Simulation summary

Q: What does rev-vdW-DF2 give for GaBr3Cl6 (R-3)?
A: The density is 3.21 g/cm³ and the energy above competing phases is 49 meV/atom.

Task: estimate the r2SCAN+rVV10 result for L12 PdPt3.
Answer: density 19.13 g/cm³, energy above competing phases 5 meV/atom, cohesive energy 5.68 eV/atom and states at Fermi level 1.80 per eV per atom

Task: estimate the r2SCAN+rVV10 result for ZrSn2F8 (C2/m).
Answer: density 4.34 g/cm³, energy above competing phases 48 meV/atom and cohesive energy 4.96 eV/atom

Q: What does r2SCAN+rVV10 give for CsSrPSeS3 (Pnma)?
A: The density is 3.52 g/cm³ and the cohesive energy is 3.96 eV/atom.

Q: What does PBEsol give for NbBC (Cmcm)?
A: The density is 6.90 g/cm³ and the states at Fermi level is 0.24 per eV per atom.

Q: What does r2SCAN give for Bi2ScInO6 (R3)?
A: The density is 7.91 g/cm³, the energy above competing phases is 31 meV/atom and the cohesive energy is 4.84 eV/atom.

Task: estimate the r2SCAN result for Pt2NiGe (I4/mcm).
Answer: density 15.53 g/cm³, energy above competing phases 57 meV/atom, cohesive energy 5.25 eV/atom and states at Fermi level 0.28 per eV per atom

Task: estimate the r2SCAN+rVV10 result for TlSbSe2 (R-3m).
Answer: density 7.13 g/cm³, energy above competing phases 5 meV/atom and cohesive energy 3.02 eV/atom

Task: estimate the r2SCAN+rVV10 result for Cs2ZrTe2S (Cmc21).
Answer: density 4.43 g/cm³, energy above competing phases 42 meV/atom and cohesive energy 4.00 eV/atom

Q: What does r2SCAN give for monoclinic hafnium molybdate (C2/c)?
A: The density is 5.83 g/cm³, the energy above competing phases is -6 meV/atom and the cohesive energy is 6.22 eV/atom.

Task: estimate the r2SCAN+rVV10 result for CsPbCl3 (cesium lead chloride) (P4/mbm).
Answer: density 4.28 g/cm³, energy above competing phases 13 meV/atom and cohesive energy 3.39 eV/atom
Measurements on CsPbCl3 (cubic perovskite, Pm-3m) find a density of 4.168 g/cm³ (323 K, X-ray density).

Task: estimate the r2SCAN result for CsRu2As2 (I4/mmm).
Answer: density 6.61 g/cm³, energy above competing phases -77 meV/atom, cohesive energy 4.30 eV/atom and states at Fermi level 0.56 per eV per atom

Q: What does r2SCAN give for TiWO4 (C2/m)?
A: The density is 7.65 g/cm³, the energy above competing phases is 27 meV/atom, the cohesive energy is 6.69 eV/atom and the states at Fermi level is 0.30 per eV per atom.

Task: estimate the optB86b-vdW result for CdSnI4 (Pmma).
Answer: density 5.23 g/cm³ and energy above competing phases 38 meV/atom

Task: estimate the r2SCAN+rVV10 result for CsTlTeO3 (P21/c).
Answer: density 6.14 g/cm³, energy above competing phases 28 meV/atom and cohesive energy 3.68 eV/atom

Q: What does r2SCAN give for NaCa3SbO6 (R-3c)?
A: The density is 4.20 g/cm³, the energy above competing phases is -3 meV/atom and the cohesive energy is 5.06 eV/atom.

Task: estimate the r2SCAN result for Pd5As (C2/m).
Answer: density 11.12 g/cm³, energy above competing phases -17 meV/atom, cohesive energy 4.17 eV/atom and states at Fermi level 0.49 per eV per atom
Experiment gives Pd5As (monoclinic) a density of 11.33 g/cm³ (single crystal, measured density).

Q: What does r2SCAN+rVV10 give for CsSeCN (cesium selenocyanate) (P4mm)?
A: The density is 3.37 g/cm³, the energy above competing phases is 174 meV/atom and the cohesive energy is 4.42 eV/atom.

Q: What does r2SCAN+rVV10 give for Ga5Te6Cl3 (Pm)?
A: The density is 4.11 g/cm³ and the cohesive energy is 3.09 eV/atom.

Q: What does r2SCAN give for Zr4V3O9(PO4)3(P2O7) (P-1)?
A: The density is 3.07 g/cm³, the energy above competing phases is 8 meV/atom and the cohesive energy is 6.20 eV/atom.

Q: What does r2SCAN give for NiAs-type beryllium selenide?
A: The density is 4.92 g/cm³, the energy above competing phases is 565 meV/atom and the cohesive energy is 3.54 eV/atom.
In the lab, BeSe (F-43m) shows a cohesive energy of 725 kJ/mol, or 3.76 eV per atom (heats of formation). In the lab, BeSe (zincblende, F-43m) shows a density of 4.32 g/cm³ (calculated density).

Task: estimate the PBE result for Cu2PdGa (F-43m).
Answer: density 9.30 g/cm³, energy above competing phases 69 meV/atom, cohesive energy 3.60 eV/atom and states at Fermi level 0.34 per eV per atom

Q: What does r2SCAN+rVV10 give for BaHfS3 (barium hafnium sulfide) (I4/mcm)?
A: The density is 5.63 g/cm³, the energy above competing phases is -25 meV/atom and the cohesive energy is 5.79 eV/atom.

Q: What does LDA give for WO3 (tungsten trioxide) (P63)?
A: The density is 8.26 g/cm³.
When WO3 (monoclinic, P21/c) is measured, the density is 7.2 g/cm³.

Q: What does r2SCAN+rVV10 give for YAlTe (P-3m1)?
A: The density is 4.56 g/cm³, the cohesive energy is 4.38 eV/atom and the states at Fermi level is 0.279 per eV per atom.

Task: estimate the r2SCAN+rVV10 result for CaSbIO7 (Imma).
Answer: density 4.83 g/cm³, energy above competing phases 92 meV/atom and cohesive energy 4.04 eV/atom

Task: estimate the r2SCAN+rVV10 result for orthorhombic potassium tetrafluoroborate.
Answer: density 2.69 g/cm³, energy above competing phases -287 meV/atom and cohesive energy 5.08 eV/atom
Experimentally, KBF4 (Pnma) has a density of 2.498 g/cm³ (orthorhombic).

Task: estimate the PBEsol result for Rb2NbVO6 (C2/m).
Answer: density 4.00 g/cm³

Task: estimate the PBEsol result for Ba3PdN (Cmcm).
Answer: density 6.13 g/cm³ and states at Fermi level 0.75 per eV per atom

Q: What does r2SCAN+rVV10 give for CsLuCdSe3 (Cmcm)?
A: The density is 6.02 g/cm³ and the cohesive energy is 4.02 eV/atom.

Task: estimate the r2SCAN result for SrC2O2N2 (strontium cyanate) (R3c).
Answer: density 3.32 g/cm³, energy above competing phases -4 meV/atom and cohesive energy 5.98 eV/atom

Task: estimate the r2SCAN result for anatase-type zirconia (I41/amd).
Answer: density 4.76 g/cm³ and energy above competing phases 48 meV/atom
As measured, ZrO2 (monoclinic, P21/c) has a density of 5.65 g/cm³.